Simulation summary

formula & space group & system & method & result & lab value \\
\hline
BaSrRu$_2$Te$_2$O$_{12}$ & #5 & - & HISS & total magnetic moment per atom 0.22 Bohr magnetons per atom & - \\
Al$_2$S$_3$ & #148 & neutral interstitial Li (Li$_{i}$), 70-atom cell & HSE & theoretical maximum gap around the Fermi energy 3.062 eV; theoretical E$_{gap}$ (HOMO-LUMO) 0.000 eV & undoped Al2S3 (wurtzite): band gap = 4.1 eV (298 K) \\
AuAg$_4$In(100) surface & #12 & 13.0 Å film & HSE & E$_{vac}$ − E$_F$ 4.12 eV & - \\
TiAgIn & #12 & - & GGA-PBEsol & lowest q = 0 optical phonon frequency ν$_{opt}$ (minus sign if imaginary) 69.94 1/cm & - \\